| compound | space group | system | functional | remark | electron affinity [eV] |
|---|---|---|---|---|---|
| AsP5 | Cm | sheet, 1 ML | HSE06+D3 | doubtful | 3.88 |
| Cu2SnBr6 | - | sheet | DFT-r2SCAN | - | 5.39 |
| SiSn(110) surface | I2_13 | H-passivated thin film, t = 10.1 Å | DFT-HSE06 | - | 4.17 |
| WMoS4 | - | sheet | r²SCAN+rVV10 | - | 4.23 |